DFT results

CH2NH2* dissociation into CH2* and NH2* on Mo(110) / RPBE//rev-vdW-DF2 / E_a from the adsorbed reactant 0.81 eV
reaction Rh(cyclo[CH2CH2CHCHCH2CHCHCH])(acac)* → Rh(acac)* + cyclo[CH2CH2CHCHCH2CHCHCH]* on Rh(111), acac: acetylacetonate / RPBE//rev-vdW-DF2 (remark: the path may rise further; only an estimate, as no saddle converged) / E_a from the adsorbed reactant 1.42 eV
the reaction CH3NH* → CH2NH* + H* on Al-terminated RuAl(100) / optB88-vdW//rev-vdW-DF2 (remark: the same calculation in rev-vdW-DF2 missed its lab check) / E_a from the adsorbed reactant 1.32 eV
reaction Ru(EtCp)(dmpd)* → Ru(dmpd)* + (EtCp)* on Ru(0001) precovered with 0.6 (EtCp) per nm², 1.59 nm² cell, dmpd: 2,4-dimethylpentadienyl / RPBE//rev-vdW-DF2 (remark: DFT didn't follow the whole path; the saddle is mainly another motion than the bond's breaking; the reactant is unbound in this method, so this means little) / E_a from the adsorbed reactant 1.62 eV
the reaction cyclo[CCCH2CH2CH(O)CHCH2CH2]* → cyclo[CCCH2CH2CCH(O)CH2CH2]* + H* on Ir(211) / optB88-vdW//rev-vdW-DF2 (remark: the same calculation in rev-vdW-DF2 missed its lab check) / E_a from the adsorbed reactant 0.99 eV
reaction Hacac* → acac* + H* on Al/Sc-terminated Al3Sc(111), Hacac: acetylacetone (enol), acac: acetylacetonate / RPBE//rev-vdW-DF2 / E_a from the adsorbed reactant 0.57 eV / E_TS relative to the gas-phase reactant 0.40 eV
the reaction CCC* → C2* + C* on Al/Rh-terminated RhAl(110) / r2SCAN+rVV10//rev-vdW-DF2 (remark: the same calculation in rev-vdW-DF2 missed its lab check) / E_a from the adsorbed reactant 1.38 eV
SiF3CH3* → SiF2CH3* + F* on C49 TiSi2(021) (Si-terminated, a < c < b setting) / optB88-vdW//rev-vdW-DF2 (remark: the same calculation in rev-vdW-DF2 missed its lab check; DFT didn't follow the whole path) / E_a from the adsorbed reactant 0.66 eV / E_TS relative to the gas-phase reactant 0.30 eV
the reaction CH3NHC* → CH3NC* + H* on Cu(111) / optB88-vdW//rev-vdW-DF2 (remark: the same calculation in rev-vdW-DF2 missed its lab check) / E_a from the adsorbed reactant 1.47 eV
the reaction N2* → 2 N* on Si-terminated tetragonal WSi2(112) / rev-vdW-DF2 (remark: this method missed its lab check; the surface itself rearranges) / E_a from the adsorbed reactant 1.03 eV / E_TS relative to the gas-phase reactant 0.90 eV
reaction Ir(CH3C(O)CHC(CH2)O)(acac)2* → Ir(acac)2* + CH3C(O)CHC(CH2)O* on Al/Ir-terminated IrAl(110), acac: acetylacetonate / r2SCAN+rVV10//rev-vdW-DF2 (remark: the same calculation in rev-vdW-DF2 missed its lab check; the barrier may be far too high, as the path may not begin at the reactant's lowest pose; only an estimate, as no saddle converged) / E_a from the adsorbed reactant 0.65 eV
CH3CHCH(ads) → CH2CHCH(ads) + H(ads) on NiSi(111) with mixed Ni/Si termination / r2SCAN+rVV10//rev-vdW-DF2 (remark: the same calculation in rev-vdW-DF2 missed its lab check) / E_a from the adsorbed reactant 1.51 eV
*MoO(NH2) → *Mo(NH)(OH) on β-Mo2N(001) (Mo/N termination) / r2SCAN+rVV10//rev-vdW-DF2 (remark: the same calculation in rev-vdW-DF2 missed its lab check; a much lower path may exist) / E_a from the adsorbed reactant 2.57 eV
cleavage of oxygen from surface-bound CH3C(O)CHC(CH2)O, with CH3CCHC(CH2)O and O both staying adsorbed, on θ-CuAl2(001) terminated by aluminum / r2SCAN+rVV10//rev-vdW-DF2 (remark: the same calculation in rev-vdW-DF2 missed its lab check) / E_a from the adsorbed reactant 0.27 eV
the reaction cyclo[C(CH2CH3)(SiCl)CHCHCHCH]* → cyclo[C(CH2CH3)(Si)CHCHCHCH]* + Cl* on Si-terminated CoSi2(111) / rev-vdW-DF2 (remark: this method missed its lab check; the saddle has no imaginary mode on a rigid slab; a lower path, on which other bonds change too, may exist; the barrier may be too low, as DFT didn't follow the whole path) / E_a from the adsorbed reactant 0.92 eV
reaction Ta(Cp)* → Ta* + (Cp)* on Al-terminated Al3Ta(110) / r2SCAN+rVV10//rev-vdW-DF2 (remark: the same calculation in rev-vdW-DF2 missed its lab check) / E_a from the adsorbed reactant 3.02 eV
reaction Al(CH3CH(CH2)CH3)2(CH2CHCH2)* → Al(CH3CH(CH2)CH3)(CH2CHCH2)* + CH3CH(CH2)CH3* on Al/Co-terminated CoAl(110) / RPBE//rev-vdW-DF2 (remark: a bond is so stretched that an adsorbate may be little more than its pieces; the program warned about an electronic state) / E_a from the adsorbed reactant 0.47 eV
decomposition of adsorbed MoO2Cl to adsorbed MoOCl and adsorbed O on the silicon-terminated (10-11) face of hexagonal MoSi2 / r2SCAN+rVV10//rev-vdW-DF2 (remark: the same calculation in rev-vdW-DF2 missed its lab check; only an estimate, as no saddle converged) / E_a from the adsorbed reactant 0.65 eV
formation of cyclo[CH(SiI)CHCHCHCH]* and I* from cyclo[CH(SiI2)CHCHCHCH]* on the Si termination of PtSi(011) (lattice constants b < a < c) / optB88-vdW//rev-vdW-DF2 (remark: the same calculation in rev-vdW-DF2 missed its lab check) / E_a from the adsorbed reactant 0.45 eV
decomposition CH3CH(O)CH2NCH* → CH3CH(O)CH2NC* + H* over Ni-terminated δ-Ni2Si(100), indexed with b < a < c / optB88-vdW//rev-vdW-DF2 (remark: the same calculation in rev-vdW-DF2 missed its lab check) / E_a from the adsorbed reactant 1.07 eV
reaction Ir(cod)* → Ir(cyclo[CCH2CH2CHCHCH2CH2CH])* + H* on Si-terminated IrSi(011) (axes b < a < c), cod: 1,5-cyclooctadiene / RPBE//rev-vdW-DF2 / E_a from the adsorbed reactant 1.71 eV